At the DFT (r2SCAN) level, monoclinic F6MgSn2 (space group C2/c) shows a mass per unit volume of 3.43 g cm⁻³, an energy above the convex hull of competing phases of 31 meV atom⁻¹ and an E_coh of 4.35 eV/atom.